Calculated properties

According to DFT-r2SCAN, AlV₆Ge (Pm-3, No. 200) has a volume scaling exponent of the magnetic moment of 0.40 and a K of 183 GPa.
At the DFT-r2SCAN level, RhPd2Pt2 (C2/m) shows a volume scaling exponent of the magnetic moment of 4.43 and a K of 218 GPa.
According to DFT-r2SCAN, Ti₄ScBa₅O₁₅ (Cm, No. 8) has a volume scaling exponent of the magnetic moment of 0.20 and a K of 114 GPa.
According to DFT-r2SCAN, NiInCr4S8 (F-43m) has a volume scaling exponent of the magnetic moment of 0.56 and a K of 87.9 GPa.
At the r²SCAN+U level, TaInMn₂O₆ (R3, No. 146) shows a volume scaling exponent of the magnetic moment of 0.09 and a K of 174 GPa.
According to r²SCAN+rVV10, Ba3SiF (C2/m) has a volume scaling exponent of the magnetic moment of 0.19 and a K of 16.6 GPa.
At the DFT-r2SCAN level, Co₅CuSe₈ (F-43m, No. 216) shows a volume scaling exponent of the magnetic moment of 1.64 and a K of 96.4 GPa.
According to DFT-r2SCAN, VMn5Ru6 (Cmmm) has a volume scaling exponent of the magnetic moment of 1.00 and a K of 213 GPa.
According to r²SCAN+U, Co6O5F7 (P1) has a volume scaling exponent of the magnetic moment of 0.43 and a K of 149 GPa.
According to DFT-r2SCAN, Co₃YLa₇ (P3m1, No. 156) has a volume scaling exponent of the magnetic moment of 2.91.
According to DFT-r2SCAN, Y3CoNi8 (R-3m) has a volume scaling exponent of the magnetic moment of 2.28 and a K of 135 GPa.
At the DFT-r2SCAN level, RuPtCa₂O₆ (C2/m, No. 12) shows a volume scaling exponent of the magnetic moment of 0.60 and a K of 184 GPa.
According to DFT-r2SCAN, VRh4CuGa2 (P4/mmm) has a volume scaling exponent of the magnetic moment of 1.60 and a K of 219 GPa.
According to DFT-r2SCAN, TiVMoPt (F-43m) has a volume scaling exponent of the magnetic moment of 4.64 and a K of 206 GPa.
At the DFT-r2SCAN level, Al₈Fe₄Tm (I4/mmm, No. 139) (remark: 4f moments left out) shows a volume scaling exponent of the magnetic moment of 1.56 and a K of 120 GPa.
At the DFT-r2SCAN level, InY₃ (P6₃/mmc, No. 194) shows a volume scaling exponent of the magnetic moment of 0.78 and a K of 50.1 GPa.
According to DFT-r2SCAN, Ni₈Si (I4/mmm, No. 139) has a volume scaling exponent of the magnetic moment of 2.70 and a K of 218 GPa.
At the DFT-r2SCAN level, Ti6CrBi2 (P-62m) shows a volume scaling exponent of the magnetic moment of 3.56 and a K of 93.5 GPa.
At the DFT-r2SCAN level, NdFe2Si2 (I4/mmm) (remark: 4f moments left out) shows a volume scaling exponent of the magnetic moment of 0.66 and a K of 120 GPa.
At the DFT-r2SCAN level, GaCoGe (P4/nmm, No. 129) shows a volume scaling exponent of the magnetic moment of 1.87 and a K of 129 GPa.
According to DFT-r2SCAN, SnGaBa₄ (P-1, No. 2) has a volume scaling exponent of the magnetic moment of 0.03 and a K of 16.0 GPa.
At the DFT-r2SCAN level, VCuSb (P4/nmm) shows a volume scaling exponent of the magnetic moment of 2.81 and a K of 95.5 GPa.
According to DFT-r2SCAN, HfFe6Ga6 (Immm) has a volume scaling exponent of the magnetic moment of 0.95 and a K of 135 GPa.
At the DFT-r2SCAN level, WV₇ (R-3m, No. 166) shows a volume scaling exponent of the magnetic moment of 11.2 and a K of 176 GPa.
According to DFT-r2SCAN, Zr5Co4 (C2/m) has a volume scaling exponent of the magnetic moment of 29.2 and a K of 127 GPa.
At the DFT-r2SCAN level, Pt₄Ni₄V₃ (Immm, No. 71) shows a volume scaling exponent of the magnetic moment of 4.02 and a K of 245 GPa.
At the DFT-r2SCAN level, ThMn2Ge2 (I4/mmm) shows a volume scaling exponent of the magnetic moment of 0.69 and a K of 97.0 GPa.
According to DFT-r2SCAN, Au₆Pd₂Mn (C2/m, No. 12) has a volume scaling exponent of the magnetic moment of 0.19 and a K of 154 GPa.
At the DFT-r2SCAN level, CoNi3Cu2 (P-3m1) shows a volume scaling exponent of the magnetic moment of 0.59 and a K of 194 GPa.
At the DFT-r2SCAN level, Mg3ZrAg2 (P4/mmm) shows a volume scaling exponent of the magnetic moment of 1.16 and a K of 69.8 GPa.
At the DFT-r2SCAN level, AlZnNi₆ (P4/mmm, No. 123) shows a volume scaling exponent of the magnetic moment of 0.88 and a K of 198 GPa.
At the DFT-r2SCAN level, Rh₃EuB (Pm-3m, No. 221) shows a volume scaling exponent of the magnetic moment of 0.57 and a K of 171 GPa.